First-principles data

optB88-vdW//rev-vdW-DF2 run on orthorhombic Si₂Zr [Cmcm], (021) surface plane, outer planes as cut: Si/Zr/Zr/Si at depths of 0.0/0.7/0.9/1.6 Å, axes: 3.7 × 14.8 × 3.7 Å (remark: not checked against measurements) finished: surface energy (at mid-range chemical potentials) = 1.91 J/m²
PBEsol on r2SCAN+rVV10 geometries run on free-standing α-Al₂O₃(0001) thin film (corundum, R3̄c, 8 cation layers), indices based on a 4.8 × 4.8 × 13.0 Å unit cell, F substituted for 1 O per 20 Å² on each face, 2 F per O removed (remark: not checked against measurements) finished: surface energy (mean of both faces, relative to the crystal and free HF and H2O at 0 K) = 0.15 J/m², energy relative to the bulk α (corundum, R-3c) phase and free HF and H2O at 0 K = 23.3 meV per cation, energy change from the bare film (per O replaced by 2 F, taking up HF and giving off H2O, negative if favorable) = -2.073 eV, magnitude of the difference between its faces' vacuum levels = 0.00 eV
one-shot HSE06 on r2SCAN+rVV10 orbitals and geometries run on substrate-free Hf₀.₅Zr₀.₅O₂ film with a thickness of 8 cation layers, cut parallel to the (011) plane of the polar Pca21 crystal, 1 H₂O adsorbed per side and 1 H⁺ moved to the negative side from the positive side for every 37 Å², alternately stacked Hf and Zr planes, polar direction parallel to c (remark: not checked against measurements) finished: surface energy (mean of both faces, relative to the crystal and free H2O at 0 K) = 0.77 J/m², energy relative to the bulk monoclinic (P21/c) phase and free H2O at 0 K = 291.1 meV per cation, energy of the crystal that it was cut from relative to the bulk monoclinic (P21/c) phase = 66.1 meV per cation
one-shot HSE06 on r2SCAN+rVV10 orbitals and geometries run on a free-standing (001) film of 12 cation layers cut from monoclinic (P21/c) ZrO2, bare (remark: not checked against measurements) finished: surface energy (mean of both faces) = 1.48 J/m², energy relative to the bulk monoclinic (P21/c) phase = 206.2 meV per cation
r2SCAN+rVV10//rev-vdW-DF2 run on HfSi [Pnma], (101) surface, outer planes as cut: Hf/HfSi/Si/Si at depths of 0.0/1.1/1.5/2.3 Å, axes: 6.9 × 3.8 × 5.2 Å (remark: not checked against measurements) finished: surface energy = 2.79 J/m²
one-shot HSE06 on r2SCAN+rVV10 orbitals and geometries run on free-standing (101)-cut membrane of rutile-structured SnO₂ (P42/mnm) comprising 6 cationic layers, under +2% biaxial strain, clean surfaces (remark: not checked against measurements) finished: surface energy (mean of both faces, relative to the equally strained crystal) = 1.68 J/m², energy relative to the bulk rutile (P42/mnm) phase without strain = 524.8 meV per cation, energy of the equally strained crystal that it was cut from relative to the bulk rutile (P42/mnm) phase without strain = 29.5 meV per cation
r2SCAN+rVV10//rev-vdW-DF2 run on orthorhombic Rh₂Si [Pnma], (111) surface plane, outer planes as cut: Rh/Rh/Si/Si at depths of 0.0/0.2/0.3/0.5 Å, axes: 5.5 × 3.9 × 7.4 Å (remark: not checked against measurements) finished: surface energy (at mid-range chemical potentials) = 2.78 J/m²
r2SCAN on r2SCAN+rVV10 geometries run on a free-standing (01-12) film of 8 cation layers cut from α (corundum, R-3c) Ga2O3, indexed on a 5.0 × 5.0 × 13.4 Å cell, with 1 H2O taken up on each face per 27 Å² cell (remark: the same calculation in r2SCAN+rVV10 missed its lab check) finished: surface energy (mean of both faces, relative to the crystal and free H2O at 0 K) = 0.67 J/m², energy change from the bare film (per H2O taken up, negative if favorable) = -1.436 eV
r2SCAN on r2SCAN+rVV10 geometries run on (0001) slab in vacuum with 6 cation layers cleaved from bulk wurtzite AlN (space group P6_3mc), 2×2 cell, with 1 × (N³⁻ added on the positive face and N³⁻ taken off on the negative face) per 33 Å² cell (remark: not checked against measurements; unsure, as the film's gap is nearly or fully closed in r2SCAN+rVV10) finished: surface energy (mean of both faces) = 3.40 J/m², energy relative to the bulk wurtzite (P63mc) phase = 589.8 meV per cation, energy change from the bare film (per pair of charges put on the faces, negative if favorable) = -1.781 eV, vacuum level at the polarization's positive face minus that at its negative face = -0.12 eV
r2SCAN on r2SCAN+rVV10 geometries run on self-standing TiO₂(001) film of 6 cationic layers derived from the bulk brookite structure, hkl in the 9.2 × 5.4 × 5.1 Å cell setting, 2 HF/50 Å² adsorbed on each face (remark: not checked against measurements) finished: surface energy (mean of both faces, relative to the crystal and free HF at 0 K) = 0.05 J/m², energy change from the bare film (per HF taken up, negative if favorable) = -1.716 eV
PBEsol on r2SCAN+rVV10 geometries run on isolated slab with 5 metal-atom layers built from bulk Fm-3m HfO₂ in the (111) orientation, at +3% biaxial strain, bare, held to its symmetry (remark: not checked against measurements; keeps its phase only while its symmetry is held) finished: surface energy (mean of both faces, relative to the equally strained crystal) = 1.30 J/m², energy relative to the bulk monoclinic (P21/c) phase without strain = 636.8 meV per cation, magnitude of the difference between its faces' vacuum levels = 0.00 eV
rev-vdW-DF2 run on tetragonal Al₃Nb [I4/mmm], (110) surface plane, outer planes as cut: Al2/AlNb/Al2/AlNb at depths of 0.0/1.4/2.7/4.1 Å, axes: 3.8 × 3.8 × 8.6 Å (remark: not checked against measurements) finished: surface energy (at mid-range chemical potentials) = 1.51 J/m², surface energy (Al-poor limit) = 1.68 J/m², surface energy (Al-rich limit) = 1.34 J/m²
LDA on r2SCAN+rVV10 geometries run on free-standing (101)-cut membrane of rutile-structured GeO₂ (P42/mnm) comprising 4 cationic layers, without adsorbed species (remark: not checked against measurements) finished: surface energy (mean of both faces) = 1.94 J/m², energy relative to the bulk rutile (P42/mnm) phase = 699.9 meV per cation, magnitude of the difference between its faces' vacuum levels = 0.00 eV
DFT-PBEsol run on cubic AlNi [Pm3̄m], (201) surface plane, unreconstructed, vicinal to Al-terminated (100), most stable step-edge termination (PBEsol, mid-range chemical potentials), lowest-coordinated atom 8-fold Al, deficit of 0.5 Al atoms per period relative to bulk plus terraces (remark: not checked against measurements) finished: surface energy (chemical potentials midway between the pure elements' limits) = 2.01 J/m²
DFT-PBEsol run on hexagonal Ru [P6₃/mmc], (404̄3) surface plane, non-reconstructed, misoriented from (101̄1), terraces capped by a narrowly spaced plane pair, second most energetically favorable edge termination at the PBEsol level, its lowest-coordination site being Ru with 6 nearest neighbors (remark: not checked against measurements) finished: surface energy = 3.60 J/m²
RPBE on rescaled PBEsol geometries run on cubic AlRu [Pm3̄m], (6 1̄ 1) free surface, unreconstructed, vicinal to Al-ended (100), lowest-energy edge termination in PBEsol at midway chemical potentials, whose least coordinated atom is Al with 6 neighbours, stoichiometric (remark: not checked against measurements) finished: surface energy (chemical potentials midway between the pure elements' limits) = 1.44 J/m²